Al2NP (space group P-6m2, #187) was studied in PBE+D3(BJ), where its volumetric mass density equals 2.575 g/cm^3, its mean nearest-neighbour distance equals 2.110 Å, its lattice parameter along the a axis equals 3.654 Å, its c-axis lattice parameter equals 5.519 Å and its mean distance between the aluminum site and the 3 closest atoms equals 2.110 Å. Within DFT-r2SCAN, Ge4SeS3 (space group Pm, #6) is found to have a calculated direct gap Eg,dir of 1.350 eV. Within DFT (LDA), Cu2FeSnS4 (space group Fmm2, #42) (+4.5% biaxial strain in the (100) plane, other dimensions held) is found to have a maximum spin magnetic moment on a single atom of 2.902 μ_B, a strain-induced change in total energy of 39.20 meV/atom and a mean in-plane stress σ∥ (positive = tensile) of 7.070 GPa. Within DFT-PBE, In2GaAlAs4 (space group Pm, #6) (-3% biaxial strain in the (100) plane) is found to have a strain-induced change in total energy of 20.08 meV/atom and a mean in-plane stress σ∥ (positive = tensile) of -4.107 GPa. Within HSE06@PBE, Pb3Zn3TeS2Se3 (space group P31m, #157) (on the lattice of Hg3Zn3TeS2Se3) is found to have a calculated band-gap energy of 1.24 eV. Within PET-OMAD-S (machine-learned potential), Cd2ZnSeTe2 (space group P3m1) (+0.75% biaxial strain in the (0001) plane) is found to have a strain-induced change in total energy of 0.845 meV/atom and a mean in-plane stress σ∥ (positive = tensile) of 0.597 GPa. Within PET-OMAD-S+D3(BJ) (machine-learned potential), Hf3SSe5 (space group P3m1, #156) (at 4 GPa) is found to have a lowest optical phonon frequency at Γ (imaginary shown as negative) of 36.05 cm-1. Within DFT-PBEsol, SnGe (space group F-43m) (+3% biaxial strain in the (001) plane, other dimensions held) is found to have a mean nearest-neighbour distance of 2.698 Å, a shortest bond length from Sn to its first coordination sphere of 2.698 Å and a maximum first-shell Sn–neighbour separation r_max of 2.698 Å. In experiments on unstrained SiO2 (quartz, P3121), the band gap is 9.0 eV (approximate). Within PBE+D3(BJ), quartz (SiO2) (space group P3_221, #154) (-1% biaxial strain in the (0001) plane) is found to have a calculated band-gap energy of 5.93 eV. A nanosheet of Nb2SeTe3 (+0.8% uniaxial strain along a shortest lattice vector) was studied in WC, where its mean density of states in a window of roughly ±0.2 eV centred on EF equals 0.897 states/eV per atom. Within DFT-PBEsol, MgHgSe2 (space group P-4m2, #115) is found to have a ΔHf of -0.69 eV per atom. Mg3PAs (space group Cmme, #67) was studied in PET-MAD-S 1.6 (machine-learned potential), where its Hill-averaged shear modulus GH equals 41.69 GPa and its Hill-averaged Young's modulus equals 100.7 GPa.